Within PBEsol, ZrGaInAl [#47] is found to have an energy of formation of -0.4 eV/atom.